an isolated pair of neutral N and Ca atoms, lowest electronic state found, relative to the separate atoms by scalar-relativistic MP2 (remark: not checked against measurements) => interatomic potential at 1.6 Å 0.134 eV, interatomic potential at 1.8 Å -0.673 eV
niobium–mercury neutral-atom pair in isolation, lowest electronic state found, relative to the separate atoms by scalar-relativistic r2SCAN (remark: not checked against measurements) => interatomic potential at 0.8 Å 716.9 eV, interatomic potential at 0.9 Å 434.9 eV, interatomic potential at 1 Å 270.7 eV, interatomic potential at 1.1 Å 172.7 eV, interatomic potential at 1.2 Å 112.5 eV, interatomic potential at 1.3 Å 74.42 eV
oxygen–nickel neutral-atom pair in isolation, lowest electronic state found, relative to the separate atoms by scalar-relativistic MP2 (remark: not checked against measurements) => interatomic potential at 0.125 Å 10766.3 eV, interatomic potential at 0.15 Å 7772.9 eV, interatomic potential at 0.2 Å 4398.8 eV, interatomic potential at 0.25 Å 2723.1 eV, interatomic potential at 0.3 Å 1813.2 eV, interatomic potential at 0.35 Å 1265.6 eV
an isolated pair of neutral Ti and Ir atoms, lowest electronic state found, relative to the separate atoms by scalar-relativistic LDA (remark: not checked against measurements) => interatomic potential at 0.3 Å 9471.4 eV, interatomic potential at 0.35 Å 6329.0 eV, interatomic potential at 0.4 Å 4325.7 eV, interatomic potential at 0.45 Å 3029.4 eV, interatomic potential at 0.5 Å 2178.9 eV, interatomic potential at 0.6 Å 1196.7 eV
aluminum–palladium neutral-atom pair in isolation, lowest electronic state found, relative to the separate atoms by scalar-relativistic ωB97M-V (remark: not checked against measurements) => interatomic potential at 1.8 Å -0.620 eV, interatomic potential at 2 Å -2.094 eV
titanium–rubidium neutral-atom pair in isolation, lowest electronic state found, relative to the separate atoms by scalar-relativistic CCSD(T) (remark: not checked against measurements) => interatomic potential at 0.4 Å 2722.6 eV, interatomic potential at 0.45 Å 1921.2 eV, interatomic potential at 0.5 Å 1402.8 eV, interatomic potential at 0.6 Å 814.3 eV, interatomic potential at 0.7 Å 503.9 eV, interatomic potential at 0.8 Å 319.3 eV
isolated system of two neutral calcium atoms, lowest electronic state found, relative to the separate atoms by scalar-relativistic ωB97M-V (remark: not checked against measurements) => interatomic potential at 0.5 Å 885.6 eV, interatomic potential at 0.6 Å 537.8 eV, interatomic potential at 0.7 Å 338.1 eV, interatomic potential at 0.8 Å 210.3 eV, interatomic potential at 0.9 Å 134.5 eV, interatomic potential at 1 Å 92.90 eV
argon–tungsten neutral-atom pair in isolation, lowest electronic state found, relative to the separate atoms by scalar-relativistic Hartree-Fock (remark: not checked against measurements; lacks spin-orbit coupling, which matters here) => interatomic potential at 2.8 Å 0.489 eV, interatomic potential at 3 Å 0.317 eV, interatomic potential at 3.25 Å 0.183 eV
cobalt–nickel neutral-atom pair in isolation, lowest electronic state found, relative to the separate atoms by scalar-relativistic LDA (remark: not checked against measurements) => interatomic potential at 0.25 Å 8040.9 eV, interatomic potential at 0.3 Å 5193.3 eV, interatomic potential at 0.35 Å 3540.6 eV, interatomic potential at 0.4 Å 2465.6 eV, interatomic potential at 0.45 Å 1683.7 eV, interatomic potential at 0.5 Å 1170.7 eV
sulfur–platinum neutral-atom pair in isolation, lowest electronic state found, relative to the separate atoms by scalar-relativistic PBE0 (remark: not checked against measurements; lacks spin-orbit coupling, which matters here) => interatomic potential at 1.6 Å 1.611 eV, interatomic potential at 1.8 Å -3.073 eV, interatomic potential at 2 Å -4.218 eV
sulfur–copper neutral-atom pair in isolation, lowest electronic state found, relative to the separate atoms by scalar-relativistic r2SCAN (remark: not checked against measurements) => interatomic potential at 1.8 Å -2.735 eV
an isolated pair of neutral P and Sn atoms, lowest electronic state found, relative to the separate atoms by scalar-relativistic LDA (remark: not checked against measurements) => interatomic potential at 0.25 Å 7982.1 eV, interatomic potential at 0.3 Å 5320.4 eV, interatomic potential at 0.35 Å 3680.5 eV, interatomic potential at 0.4 Å 2584.5 eV, interatomic potential at 0.45 Å 1863.1 eV, interatomic potential at 0.5 Å 1378.5 eV
fluorine–iodine neutral-atom pair in isolation, lowest electronic state found, relative to the separate atoms by scalar-relativistic ωB97M-V (remark: not checked against measurements) => interatomic potential at 1.8 Å -2.808 eV
manganese–iodine neutral-atom pair in isolation, lowest electronic state found, relative to the separate atoms by scalar-relativistic CCSD(T) (remark: not checked against measurements) => interatomic potential at 1.1 Å 112.8 eV, interatomic potential at 1.2 Å 74.80 eV, interatomic potential at 1.3 Å 49.95 eV, interatomic potential at 1.4 Å 32.86 eV, interatomic potential at 1.5 Å 21.35 eV, interatomic potential at 1.6 Å 13.63 eV
platinum–bismuth neutral-atom pair in isolation, lowest electronic state found, relative to the separate atoms by scalar-relativistic ωB97M-V (remark: not checked against measurements; lacks spin-orbit coupling, which matters here) => interatomic potential at 1.2 Å 165.6 eV, interatomic potential at 1.3 Å 107.7 eV, interatomic potential at 1.4 Å 69.20 eV, interatomic potential at 1.5 Å 43.89 eV, interatomic potential at 1.6 Å 26.88 eV, interatomic potential at 1.8 Å 8.513 eV
an isolated pair of neutral O and Kr atoms, lowest electronic state found, relative to the separate atoms by scalar-relativistic CCSD(T) (remark: not checked against measurements) => interatomic potential at 1.6 Å 1.999 eV, interatomic potential at 1.8 Å 1.362 eV, interatomic potential at 2 Å 1.378 eV, interatomic potential at 2.2 Å 0.681 eV, interatomic potential at 2.4 Å 0.320 eV, interatomic potential at 2.6 Å 0.139 eV